First-principles data

[CCSD(T)//ωB97X-D3(BJ)] the gas-phase dissociative electron attachment e⁻ + CF3CHO → CF3⁻ + HCO, parent molecule: trifluoroacetaldehyde (remark: not checked against measurements): thermochemical threshold energy at 0 K = 1.77 eV
[r²SCAN with semicore states] low-density a-InGaZnO₄ (ρ = 5.24 g/cm³), O atom (bonded to 4 In at 2.11 to 2.38 Å), defect-free, quenched sample 2 (remark: such values missed their lab check; a learned potential made the glass): quadrupole coupling C_Q of ¹⁷O = 2.70 MHz
[scalar-relativistic r²SCAN] isolated neutral K–Pd atom pair, lowest electronic state found, classical scattering by the repulsive part of the potential, K striking Pd at rest, by laboratory energy (remark: not checked against measurements): nuclear stopping cross section (at 137 eV) = 209 eV Å², nuclear stopping cross section (at 410 eV) = 391 eV Å², nuclear stopping cross section (at 1367 eV) = 714 eV Å², nuclear stopping cross section (at 4102 eV) = 1060 eV Å²
[r²SCAN+rVV10//rev-vdW-DF2] C-N bond scission in adsorbed CN to give C* + N* on Si/Ti-terminated Ti₅Si₃(0001) (remark: not checked against measurements; run without spin, with rev-vdW-DF2's change with spin added; the program warned about an electronic state): reaction energy (each species adsorbed separately) = -1.41 eV
[r²SCAN+rVV10 on rescaled rev-vdW-DF2 geometries] subsurface interstitial N under the Si-terminated MnP-type RhSi(011) surface, axes b < a < c, 1.3 N atoms/nm², most stable site 2.15 to 4.3 Å deep (remark: the same calculation in rev-vdW-DF2 missed its lab check on pure metals; a whole plane shifted sideways, so it may depend on the slab's size): absorption energy (N taken from gaseous NH3 minus 3/2 H2, negative if exothermic) = 3.15 eV, energy relative to N on the surface = 1.52 eV
[r²SCAN+rVV10] vacuum-separated Hf₀.₅Zr₀.₅O₂ (110) slab containing 6 cation planes and constructed from the tetragonal structure (space group P42/nmc), indexed on a 3.6 × 3.6 × 5.2 Å cell, Hf and Zr in alternate planes, at -1.5% biaxial strain, bare (remark: not checked against measurements): in-plane stress along the cell's 4.99 Å edge (of the equally strained bulk crystal, positive if tensile) = -8.43 GPa, in-plane stress perpendicular to the cell's 4.99 Å edge (of the equally strained bulk crystal, positive if tensile) = -6.26 GPa, in-plane shear stress magnitude along the cell's 4.99 Å edge (of the equally strained bulk crystal) = 0.00 GPa
[HSE06 on r²SCAN geometries] amorphous Ga-Zn oxide (Ga:Zn = 1:2), Ga atom (neighbours O at 1.85, 1.86 and 1.93 Å; H at 1.54 Å; nearest metal Zn at 3.15 Å; 1.54 Å from the defect) at an O vacancy holding one H (charge +1; as H on metal; the missing O was bonded to 2 Ga and 2 Zn; nearest metals Ga at 1.7 Å, Zn at 2.5 Å, Zn at 2.7 Å, Zn at 3.4 Å and Ga at 3.6 Å) (remark: such values missed their lab check; a learned potential made the glass; includes a lasting rearrangement of the glass): quadrupole coupling C_Q of ⁷¹Ga = -29.3 MHz, field-gradient asymmetry η = 0.37
[r²SCAN-D4//ωB97X-D3(BJ)] gas-phase dissociation ZrCl2(OiPr) → ZrCl2 + OiPr (remark: not checked against measurements): bond dissociation energy at 0 K = 5.19 eV
[rev-vdW-DF2] decomposition of chemisorbed or physisorbed AlClI₂ to surface-bound AlI₂ and Cl on Al/Ir-terminated IrAl(110) (remark: this method missed its lab check; further bonds break past the saddle): activation barrier from the adsorbed reactant = 0.79 eV, energy of the transition state relative to the gas-phase reactant = -2.43 eV
[HSE06 hybrid DFT] a-Al₂O₃ on a-In₃GaZn₂O₈, O atom (bonded to 2 Ga at 1.79 to 2.01 Å and 1 Zn at 1.95 Å; 3.5 Å from the defect's centre; 1.5 Å into the amorphous In3GaZn2O8 from the interface) at an O vacancy (charge +2; 0.1 Å into the amorphous In3GaZn2O8 from the interface) in a stack (remark: one small model of the interface; includes a wider rearrangement of the stack; atoms move off their sites): intrinsic-atomic-orbital (IAO) charge of O (ground state) = -0.91 e
[harmonic transition-state theory on rev-vdW-DF2] reaction CHCHCHC* + O* → CCHCHC* + OH* on the Ru(101̄1) surface (remark: this method missed its lab check on barriers): log10 of the forward rate constant in s⁻¹ (200 °C, per site at unit coverages) = -0.7, log10 of the forward rate constant in s⁻¹ (300 °C, per site at unit coverages) = 1.8, log10 of the forward rate constant in s⁻¹ (400 °C, per site at unit coverages) = 3.5, log10 of the backward rate constant in s⁻¹ (300 °C, per site at unit coverages) = 2.9
[r²SCAN ΔSCF] TaN(001)/amorphous Al₂O₃/TaN(001) with an excess of 4.8 O atoms nm⁻², mean line of the regular O atoms 3 to 5.5 Å from the metal in the amorphous Al2O3 in a stack (remark: one small model of the interface; the stack has a lower, rebuilt form; the oxide's binding energies are probably too high): core-level O 1s binding energy (from the Fermi level, calibrated to one measured line) = 532.05 eV
[r²SCAN+rVV10] a-HfO₂ with a surface OH coverage of 6.7 per nm², reaction OH* + BuSH → SBu* + H2O (BuSH = butanethiol), 1.19 nm² cell (remark: not checked against measurements; one patch of a glass that a learned potential made): reaction energy (from the separated reactants to the adsorbed products) = -0.65 eV, reaction energy (from the separated reactants to the separated products) = 0.87 eV, desorption energy of the gaseous product = 1.52 eV
[rev-vdW-DF2] CH₂NH₂* → CH₂* + NH₂* on Cu(111) (remark: this method missed its lab check): activation barrier from the adsorbed reactant = 1.37 eV
[PBEsol ΔSCF on r²SCAN+rVV10 geometries] bare Ge(100) slab with p(2×2) dimer buckling, Cl atom (in BCl2; bonded to B; one of 2 alike) of reacted BCl3 (split into BCl2 (on Ge) and Cl (on Ge)), coverage 0.78 per nm² (remark: its lab check passed, but had no case like this; other products may be lower; less sure, as electrons probably drifted into a level that the hole pulls down): core-level Cl 2p3/2 binding energy (from the vacuum level of the adsorbate-free surface, calibrated to one measured line) = 204.68 eV
[r²SCAN+rVV10] otherwise clean Si(001)-2×1, loss peak (mostly the Ge-H stretch of GeH bonded to three Si; the higher in wavenumber of 2 such) in the infrared difference spectrum (after less before, reacting groups only, field normal to the surface, 20 cm-1 line width) of the step H* + H* → H2(g) (at neighbouring atoms of two dimers in one row (Ge-H and Ge-H)), 2.4 nm² cell (remark: the product may have lower forms): harmonic wavenumber = 2088 cm-1
[r²SCAN+rVV10] Nb(2 ML)/Mo(110) (pseudomorphic) (remark: the added element's arrangement is assumed): d-band centre of top-layer Nb relative to the Fermi level = 0.97 eV
[harmonic transition-state theory on r²SCAN+rVV10//rev-vdW-DF2] dissociation of adsorbed (CH₃)₃CN into CH₃C(CH₂)(CH₃)N* and H* on Al-terminated Al₃Ta(110) (remark: the same calculation in rev-vdW-DF2 missed its lab check on barriers): log10 of the forward rate constant in s⁻¹ (200 °C) = -6.9, log10 of the forward rate constant in s⁻¹ (300 °C) = -3.5, log10 of the forward rate constant in s⁻¹ (400 °C) = -1.1, log10 of the backward rate constant in s⁻¹ (300 °C, per site at unit coverages) = 4.7
[r²SCAN+rVV10] bare W(110), reaction Hf(NMe2)4 → C8H23HfN4* + H* (by C-H scission; Hf(NMe2)4 = tetrakis(dimethylamido)hafnium) at a full inhibitor layer of HCOOH (bound by HCOOH → CHO2* + ½ H2; 7.4 per nm²), less one molecule per cell,, 1.48 nm² cell (remark: not checked against measurements): transition-state energy (relative to the separated reactants) = 0.12 eV, activation barrier (from the adsorbed state) = 1.06 eV, shift of the transition-state energy by the inhibitor (inhibited less uninhibited surface, each at its best site) = 3.73 eV, reaction energy (from the separated reactants to the adsorbed products) = -0.12 eV
[DFT (PBEsol)] substitution of Si by Cl at the coincidence interface formed by the Si-terminated (111) surface of CoSi₂ and the N-terminated (0001) surface of WC-type TaN, one solute atom per 0.86 nm², matched at 7:12 surface cells, rotated by 10.9°, TaN strained by -2.2% and -2.2% (remark: the same calculation in r2SCAN missed its lab check; an idealized interface, with no sites tried inside the TaN; a lower structure may exist; the clean interface may be only metastable; the conductor would break within itself first; the fracture surfaces are metastable): Rice-Wang change in the work of separation per solute atom (negative if embrittling) (solute on the CoSi2 fracture surface) = -2.10 eV
[LAK on r²SCAN geometries] amorphous indium gallium zinc oxide with an atomic ratio of In:Ga:Zn = 1:1:2, O atom (bonded to 2 In and 2 Zn; 2.77 Å from the defect) at interstitial H (charge +1; as a hydroxyl; nearest metals Zn at 2.5 Å, Zn at 2.6 Å, Zn at 2.6 Å, Zn at 2.9 Å and Zn at 3.0 Å) (remark: such values missed their lab check; a learned potential made the glass; includes a lasting rearrangement of the glass): quadrupole coupling C_Q of ¹⁷O = -3.06 MHz
[HSE06 on r²SCAN geometries] amorphous indium gallium zinc oxide with an atomic ratio of In:Ga:Zn = 2:1:1, O atom (bonded to 1 Ga and 2 Zn; to 1 In, 1 Ga and 2 Zn without the defect; 3.62 Å from the defect) at an O vacancy (charge +2; the missing O was bonded to 2 In and 1 Ga; nearest metals In at 2.2 Å, Ga at 2.7 Å, Zn at 2.7 Å, In at 2.7 Å and Zn at 3.0 Å) (remark: such values missed their lab check; a learned potential made the glass): quadrupole coupling C_Q of ¹⁷O = -3.94 MHz
[transition-state theory on r²SCAN+rVV10] a-Al₂O₃ with a surface OH coverage of 7.2 per nm², reaction [C4H4N]* + MoO2Cl2 → Cl* + [C4H4N]MoO2Cl at a full inhibitor layer of pyrrole (bound by pyrrole + OH* → C4H4N* + H2O; 2.7 per nm²), less one molecule per cell,, 1.11 nm² cell, gas at 10 Pa (remark: not checked against measurements; from a constrained structure, not a true saddle; one patch of a glass that a learned potential made; the slab has a lower form; with estimated vibrations): log10 of the prefactor of the reaction from the adsorbed state in s⁻¹ (400 °C) = 13.2, log10 of the rate constant of the reaction from the adsorbed state in s⁻¹ (400 °C) = 3.7
[rev-vdW-DF2] fragmentation of surface-bound SiH₃N(CH₃)₂ into surface-bound N(CH₃)₂ and SiH₃ on the silicon-terminated (101̄1) face of MoSi₂ in its hexagonal form (remark: this method missed its lab check): activation barrier from the adsorbed reactant = 0.47 eV, energy of the transition state relative to the gas-phase reactant = -0.24 eV
[transition-state theory on optB88-vdW//r²SCAN+rVV10] amorphous SiO₂ with a methylated surface, used as a model of SiOCH, having 2.8 Si-CH₃ and 1.4 OH per square nanometer, reaction OH* + OctSH → C8H17S* + H2O (OctSH = 1-octanethiol), 2.90 nm² cell, gas at 10 Pa (remark: r2SCAN+rVV10 missed its lab check on sticking probabilities; one patch of a glass that a learned potential made; the slab may have a lower form): log10 of the net rate per site in s⁻¹, ignoring competing reactions (150 °C) = -8.7, log10 of the net rate per site in s⁻¹, ignoring competing reactions (250 °C) = -7.7, log10 of the net rate per site in s⁻¹, ignoring competing reactions (350 °C) = -7.0, log10 of the net rate per site in s⁻¹, ignoring competing reactions (450 °C) = -6.5
[B3LYP-D4/C-PCM with no outer waters] [Co(CN)(H₂O)₅]⁺ cation in water, octahedral, quartet, ligand bound by 1 C; ligand, in any protonation state: cyanide: highest harmonic wavenumber = 3830 cm-1
[harmonic transition-state theory on RPBE//rev-vdW-DF2] surface reaction SiCl₂OCH(CH₂N(CH₃)₂)(CH₃)(ads) → SiClOCH(CH₂N(CH₃)₂)(CH₃)(ads) + Cl(ads) on NiSi(111) (Ni/Si termination): log10 of the forward rate constant in s⁻¹ (200 °C) = 11.3, log10 of the forward rate constant in s⁻¹ (300 °C) = 11.6, log10 of the forward rate constant in s⁻¹ (400 °C) = 11.8, log10 of the backward rate constant in s⁻¹ (300 °C, per site at unit coverages) = 5.6
[r²SCAN ΔSCF] sandwich of non-crystalline Al₂O₃ between tungsten (110) slabs enriched in oxygen by 6.2 atoms per nm², O atom (bonded to 3 Al at 1.85 to 2.10 Å and 1 W at 2.11 Å; 2.1 Å into the amorphous Al2O3 from the electrode's outer plane) in a stack (remark: atoms' shifts narrowly missed their lab check; one small model of the interface; the stack has a lower, rebuilt form; the oxide's binding energies are probably too high): core-level O 1s binding energy (from the Fermi level, calibrated to one measured line) = 531.10 eV
[r2SCAN meta-GGA] monoclinic gallium(III) oxide, Au_{Ga}, charge 0, on the Ga site with 6 O at 1.94 to 2.07 Å, atom: Au with 6 O at 2.00 to 2.49 Å, part of the defect: Bader charge of Au (ground state) = 1.21 e
[r²SCAN ΔSCF on HSE06 geometries] SiO₂ on strained Si₀.₅Ge₀.₅(001) lattice-matched in plane to Si, O atom (bonded to 2 Si at 1.60 to 1.64 Å with an angle of 150°; 3.0 Å from the defect's centre; 4.2 Å into the amorphous SiO2 from the interface) at interstitial H (charge -1; 4.5 Å into the amorphous SiO2 from the interface) in a stack (remark: atoms' shifts narrowly missed their lab check; one small model of the interface; the alloy is an ordered stand-in): core-level O 1s binding-energy shift (relative to the same atom without the defect) = -0.85 eV
[LAK on r²SCAN geometries] amorphous indium gallium zinc oxide with an atomic ratio of In:Ga:Zn = 2:2:1, O atom (of a hydroxyl; neighbours Ga at 1.87 Å (which has 4 O), In at 2.21 Å (5 O); H at 0.978 Å; 0.98 Å from the defect) at interstitial H (charge -1; as a hydroxyl; nearest metals Ga at 2.5 Å, In at 2.7 Å, Ga at 3.2 Å, In at 3.2 Å and Ga at 3.5 Å) (remark: such values missed their lab check; a learned potential made the glass; it may ionize in a larger cell; metals trap two of the electrons, and in HSE06 such forms are almost never as stable as charge +1; includes a lasting rearrangement of the glass; the sign means little, as η is near 1): quadrupole coupling C_Q of ¹⁷O = -6.02 MHz, field-gradient asymmetry η = 0.84
[ωB97M-V//ωB97X-D3(BJ)] gaseous Mn(CO)4⁺, quintet, cation of: tetracarbonylmanganese (remark: the singlet is spin-contaminated, so the true gap may differ much; a ground state's spin is unsure): electronic energy of the singlet relative to the quintet = 0.43 eV